First-principles data

[r²SCAN+rVV10] single Mo adatom on the Al(111) surface alloy with 25 at.% Pt in the outermost layer (remark: this method missed its lab check on metal adatoms; the adatom is metastable, as it's lower once it enters or rearranges the surface; the added element's arrangement is assumed): adatom adsorption energy E_ads (gas-phase atom as zero, negative if bound) = -2.484 eV
[r²SCAN+rVV10] a free-standing (0001) film of 6 cation layers cut from wurtzite (P63mc) ZnO, 2×2 cell, with 3 × (Cl⁻ added on the positive face and H⁺ added on the negative face) per 36 Å² cell (remark: not checked against measurements; includes the effect of the field from its faces' net charge): surface excess stress per side of the slab, parallel to the 6.46 Å cell axis (negative if compressive) = 1.98 N/m, excess stress per surface transverse to the 6.46 Å cell edge (positive values tensile) = 1.97 N/m, absolute excess shear stress per surface along the 6.46 Å lattice vector = 0.00 N/m
[PW6B95-D3(BJ)//ωB97X-D3(BJ)] reactant complex of the gas-phase abstraction MoH2(EtCp)2 + CH3 → MoH(EtCp)2 + CH4, S = 1/2 (remark: not checked against measurements): enthalpy at 298 K with respect to the infinitely separated reactants = -2.7 kJ mol⁻¹
[HSE06//r²SCAN+rVV10] restructured a-SiO2 terminated by free OH after adsorption of 4.1 HF molecules per nm², 1.45 nm² slab cell (remark: a rebuilt layer, which a real surface needn't reach; one patch of a glass that a learned potential made): shift of the vacuum level from the unmodified surface, relative to the potential deep in the slab = -0.20 eV